Calculated properties

With PBE, we obtain for a neutral Cu monovacancy (VCu) in Ag₃CuI₄ in P4̄3m (32-atom supercell) a mean outward displacement of first-shell atoms from the defect site of 0.065 angstrom and a maximum change in position of a host atom of 0.065 angstrom.
With PBEsol, we obtain for a neutral Hf monovacancy (VHf) (site 2 of 2) in Hf₂ZrSnO₈ in Pmmm (24-atom supercell) a mean outward displacement of first-shell atoms from the defect site of 0.164 angstrom and a maximum change in position of a host atom of 0.464 angstrom.
With r2SCAN, we obtain for a neutral N vacancy (next to 3 Si) in ZrSi5N8 in I-4 (28-atom cell) a mean outward displacement of first-shell atoms from the defect site of 0.014 angstrom and a maximum change in position of a host atom of 0.193 angstrom.
With PBE, we obtain for a neutral Rh vacancy in Nb3Rh in Pm-3n (32-atom cell) a mean outward displacement of first-shell atoms from the defect site of -0.005 angstrom and a maximum change in position of a host atom of 0.016 angstrom.
With PBEsol, we obtain for a neutral Ti monovacancy (VTi) in ZrTiN₂ in R3̄m (28-atom supercell) a mean outward displacement of first-shell atoms from the defect site of 0.108 angstrom and a maximum change in position of a host atom of 0.116 angstrom.
Calculations on a neutral Te monovacancy (VTe) in InGaTe₂ in R3̄m (28-atom supercell) with PBEsol yield a mean outward displacement of first-shell atoms from the defect site of 0.098 angstrom and a maximum change in position of a host atom of 0.146 angstrom.
With r2SCAN, we obtain for a neutral O monovacancy (VO) (next to 5 Mg and 1 Zn) in Mg₂ZnO₃ in P2₁/m (24-atom supercell) a mean outward displacement of first-shell atoms from the defect site of -0.020 angstrom and a maximum change in position of a host atom of 0.512 angstrom.
Calculations on a neutral C monovacancy (VC) in Si₇C in P4̄3m (32-atom supercell) with PBE yield a mean outward displacement of first-shell atoms from the defect site of 0.133 angstrom and a maximum change in position of a host atom of 0.133 angstrom.
With PBE, we obtain for a neutral C antisite on the Si site (CSi) in TiSi₂C₃ in I4̄m2 (54-atom supercell) a mean outward displacement of first-shell atoms from the defect site of -0.236 angstrom and a maximum change in position of a host atom of 0.279 angstrom.
With PBEsol, we obtain for a neutral Se vacancy in Cd4Se3S in P-43m (32-atom cell) a mean outward displacement of first-shell atoms from the defect site of -0.483 angstrom and a maximum change in position of a host atom of 0.484 angstrom.
With PBE, we obtain for a neutral Na monovacancy (VNa) (4-fold site) in NaS₂ in I4̄2d (24-atom supercell) a mean outward displacement of first-shell atoms from the defect site of 0.073 angstrom and a maximum change in position of a host atom of 0.325 angstrom.
Calculations on a neutral In monovacancy (VIn) (site 2 of 2) in In₂AlN₃ in P3m1 (24-atom supercell) with r2SCAN yield a mean outward displacement of first-shell atoms from the defect site of 0.130 angstrom and a maximum change in position of a host atom of 0.183 angstrom.
Calculations on a neutral O monovacancy (VO) (next to 6 Mg) in MgZnO₂ in R3̄m (32-atom supercell) with PBE yield a mean outward displacement of first-shell atoms from the defect site of 0.021 angstrom and a maximum change in position of a host atom of 0.021 angstrom.
With PBEsol, we obtain for a neutral Si monovacancy (VSi) in 3C-SiC (54-atom supercell) a mean outward displacement of first-shell atoms from the defect site of 0.176 angstrom and a maximum change in position of a host atom of 0.176 angstrom.
With PBEsol, we obtain for a neutral Nb-on-Ta antisite (site 1 of 2) in Ta2NbWC4 in P3m1 (32-atom cell) a mean outward displacement of first-shell atoms from the defect site of 0.009 angstrom and a maximum change in position of a host atom of 0.009 angstrom.
Calculations on a neutral Ga monovacancy (v_Ga) (next to 8 Ga, 3 Nb and 1 V) in NbVGa₆ in C2/m (24-atom supercell) with PBEsol yield a mean outward displacement of first-shell atoms from the defect site of -0.080 angstrom and a maximum change in position of a host atom of 0.188 angstrom.
Calculations on a neutral Si monovacancy (VSi) in willemite-II Si₃N₄ (28-atom supercell) with PBEsol yield a mean outward displacement of first-shell atoms from the defect site of 0.121 angstrom and a maximum change in position of a host atom of 0.158 angstrom.
Calculations on a neutral S monovacancy (VS) (site 1 of 4) in Zn₆S₄SeTe in P3m1 (36-atom supercell) with PBEsol yield a mean outward displacement of first-shell atoms from the defect site of -0.268 angstrom and a maximum change in position of a host atom of 0.548 angstrom.
Calculations on a neutral As antisite on the Al site (AsAl) in zinc-blende AlAs (54-atom supercell) with r2SCAN yield a mean outward displacement of first-shell atoms from the defect site of 0.135 angstrom and a maximum change in position of a host atom of 0.135 angstrom.
With LDA, we obtain for a neutral Ga antisite on the As site (GaAs) (next to 3 Ga and 1 In) in InGa₂SbAs₂ in P3m1 (24-atom supercell) a mean outward displacement of first-shell atoms from the defect site of -0.061 angstrom and a maximum change in position of a host atom of 0.094 angstrom.
With PBEsol, we obtain for a neutral Al monovacancy (VAl) (site 1 of 2) in ScGaAl₂O₆ in Cm (30-atom supercell) a mean outward displacement of first-shell atoms from the defect site of 0.223 angstrom and a maximum change in position of a host atom of 0.589 angstrom.
With PBEsol, we obtain for a neutral O monovacancy (VO) (3-fold site) in ferroelectric orthorhombic ZrO₂ (24-atom supercell) a mean outward displacement of first-shell atoms from the defect site of 0.020 angstrom and a maximum change in position of a host atom of 0.080 angstrom.
With LDA, we obtain for a neutral Mg monovacancy (VMg) in MgCdTe₂ in P3m1 (36-atom supercell) a mean outward displacement of first-shell atoms from the defect site of -0.301 angstrom and a maximum change in position of a host atom of 0.330 angstrom.
With PBEsol, we obtain for a neutral O monovacancy (VO) (next to 2 Sb) in TaSbO₅ in Amm2 (28-atom supercell) a mean outward displacement of first-shell atoms from the defect site of 0.079 angstrom and a maximum change in position of a host atom of 0.616 angstrom.
With PBEsol, we obtain for a neutral C monovacancy (VC) in TiNbCN in R3m (28-atom supercell) a mean outward displacement of first-shell atoms from the defect site of 0.122 angstrom and a maximum change in position of a host atom of 0.154 angstrom.
Calculations on a neutral Pt monovacancy (VPt) (site 1 of 2) in LaYPt₄Si₄ in Cmmm (30-atom supercell) with PBEsol yield a mean outward displacement of first-shell atoms from the defect site of -0.187 angstrom and a maximum change in position of a host atom of 0.228 angstrom.
Calculations on a neutral As monovacancy (VAs) in Cu₂As in P4/nmm (24-atom supercell) with PBEsol yield a mean outward displacement of first-shell atoms from the defect site of -0.047 angstrom and a maximum change in position of a host atom of 0.117 angstrom.
With PBEsol, we obtain for a neutral N monovacancy (VN) in Cu₄BN₂Cl in P4/mmm (32-atom supercell) a mean outward displacement of first-shell atoms from the defect site of -0.251 angstrom and a maximum change in position of a host atom of 0.323 angstrom.
Calculations on a neutral Zr antisite on the Ni site (ZrNi) in Zr₂Ni in I4/mcm (24-atom supercell) with LDA yield a mean outward displacement of first-shell atoms from the defect site of 0.116 angstrom and a maximum change in position of a host atom of 0.125 angstrom.
With r2SCAN, we obtain for a neutral Ir monovacancy (VIr) in rutile-type IrO₂ (24-atom supercell) a mean outward displacement of first-shell atoms from the defect site of 0.100 angstrom and a maximum change in position of a host atom of 0.140 angstrom.
With PBEsol, we obtain for a neutral Ge monovacancy (VGe) (site 2 of 2) in MgZnGe₂Sb₄ in I4̄ (32-atom supercell) a mean outward displacement of first-shell atoms from the defect site of -0.588 angstrom and a maximum change in position of a host atom of 0.625 angstrom.
With r2SCAN, we obtain for a neutral Ge antisite on the Si site (GeSi) (site 4 of 5) in Ti₄GeSi₇ in C2 (24-atom supercell) a mean outward displacement of first-shell atoms from the defect site of 0.025 angstrom and a maximum change in position of a host atom of 0.048 angstrom.